Simulation summary

Formula, Space group, Case, Method, Remark, Result
w-AlN, -, "nearest-neighbor Zn_Al–V_Al pair, charge -1, spin 3/2, about Cs symmetry, nucleus: Al with 4 N at 1.86 to 1.89 Å, 5.02 Å from the atom with the most spin, mean of 2 alike", r²SCAN on HSE06 geometries, -, ²⁷Al quadrupolar coupling constant -2.83 MHz; spin density integrated over the atom's Voronoi cell -0.002 electrons
TiI4 on Al-terminated Al3Ti(110) with 17.1 preadsorbed Al atoms per nm², -, supercell area of 1.4 nm², optB88-vdW//rev-vdW-DF2, the same calculation in rev-vdW-DF2 missed its lab check on clean surfaces; an adsorbed state may be short-lived; it may split as it lands, adsorption energy ΔE_ads (exothermic negative) -1.75 eV; weakening of adsorption relative to the clean surface (positive if weaker) 0.67 eV
beta-Ga2O3, C2/m, "Li on Ga's site next to interstitial H, charge +1, spin 1, on the Ga site with 4 O at a mean 1.84 Å, about Cs symmetry, nucleus: O with 3 Ga at 1.85 to 2.01 Å, 2.44 Å from the atom with the most spin, mean of 2 alike", HSE06, -, spin-up minus spin-down p occupation in the atom's PAW sphere 0.142 electrons
"perovskite BaTiO3:Al,Nb (1 Al_Ti + 1 Nb_Ti per 8 f.u.)", -, "single-domain Cm phase, lowest-energy configuration sampled, clamped at its stress-free lattice, 0 K, pseudocubic axes ordered a ≤ b ≤ c", LDA, "the same calculation in r2SCAN+rVV10 missed its lab check; the cell is polar, so this may be a frozen ferroelectric's response", minimum eigenvalue of the total (electronic + ionic) dielectric tensor 71.5; principal static dielectric constant ε2 (ε1 ≤ ε2 ≤ ε3) 104; maximum static dielectric eigenvalue ε_max 109
hydrogen at an interstitial site near the junction of orthorhombic-phase Hf0.5Zr0.5O2(100) and amorphous Al2O3, -, "3.5 Å from interface 1 in a-Al2O3, bonded to 1 O for q = +1 and to 2 Al for q = -1", HSE06, one site in one model; shallow levels aren't counted; its depth differs with its charge, stable charge state with the Fermi level at the VBM of orthorhombic Hf0.5Zr0.5O2 1 e; preferred charge state with EF at the bottom of the conduction band of orthorhombic Hf0.5Zr0.5O2 -1 e
amorphous GeSe2, -, "one CH4 molecule, at one cell's lowest site, centred 3.45 Å from the nearest atom of the undisturbed glass, closest contact H to Se 2.98 Å, at rest", r²SCAN+rVV10, a learned potential made the glass, total Bader charge of the molecule -0.04 e; longest molecular bond length 1.093 Å; greatest distance moved by any atom of the glass 0.16 Å; energy cost of deforming the glass 0.01 eV
Ga7AlAs8, F-43m, "Sc on Ga's site, an ordered alloy, on the 24g site with 4 As neighbours at a mean 2.46 Å", r²SCAN with HSE06 band edges, -, sole stable charge state 0.00 e
the reaction RuF5* → RuF4* + F* on Al-terminated RuAl(100) precovered with 11.2 F per nm², -, 1.07 nm² cell, RPBE//rev-vdW-DF2, "the surface itself rearranges; the layer rearranges into a higher form than its reference, and a lower one may exist", "forward activation barrier from the adsorbed reactant 0.69 eV; reverse activation barrier from the separately adsorbed products 1.73 eV; transition-state destabilisation relative to the clean surface, both energies referenced to the gas (positive = less stable) 5.04 eV"